{"formula": "gaseous SnI3⁻", "case": "singlet, anion of: tin triiodide", "xc": "ωB97X-D3(BJ)", "harmonic vibrational frequency of mode 1 of 6 (ascending order) [1/cm]": 46, "harmonic vibrational frequency of mode 2 of 6 (ascending order) [1/cm]": 48, "harmonic vibrational frequency of mode 3 of 6 (ascending order) [1/cm]": 64, "harmonic vibrational frequency of mode 4 of 6 (ascending order) [1/cm]": 174, "harmonic vibrational frequency of mode 5 of 6 (ascending order) [1/cm]": 174, "harmonic vibrational frequency of mode 6 of 6 (ascending order) [1/cm]": 185}
{"formula": "hydroxylated low-cristobalite SiO2(101) with 4.9 non-geminal silanols per nm²", "case": "etch step (*CH2)2(*O)SiF + CH3F(g) → (*CH2)(*O)SiF2 + *CH2(CH3) (CH3F breaking the Si-C back bond; CH2 in place of two of the site's O neighbours), 1.63 nm² cell", "xc": "r²SCAN+rVV10", "remark": "this method missed its lab check on barriers", "barrier height measured from the adsorbed state [eV]": 3.44, "energy of the TS referenced to the separated reactants [eV]": 3.01, "Eb,rev [eV]": 1.85}
{"formula": "(0001) surface of β-Si3N4 terminated by F (6.0 nm⁻²) and NH (6.0 nm⁻²)", "case": "etch step (*N)2(*NH)SiF + CH3F(g) → (*N)2SiF2 + *NH(CH3) (CH3F breaking the Si-N back bond (to *NH)), 1.50 nm² cell", "xc": "HSE06-D3(BJ)//r²SCAN+rVV10", "remark": "one edge is a state of the slab's back", "computed electronic gap of the starting thin slab model, counting surface states [eV]": 4.98, "highest occupied level of the slab relative to the vacuum level before reaction [eV]": -6.93, "vacuum-aligned LUMO level of the starting slab [eV]": -1.95, "computed band gap of the thin slab with adsorbed products, including surface states [eV]": 4.97}
{"formula": "a-InGaZnO4", "case": "O atom (bonded to 3 Ga; 3.98 Å from the defect) at an O vacancy (charge 0; the missing O was bonded to 2 Ga and 1 Zn; nearest metals Ga at 1.6 Å, Zn at 1.6 Å, Ga at 1.7 Å, Zn at 3.1 Å and In at 3.3 Å)", "xc": "r2SCAN", "remark": "such values missed their lab check; a learned potential made the glass", "¹⁷O quadrupolar coupling constant C_Q [MHz]": 5.63, "electric field gradient asymmetry parameter": 0.47}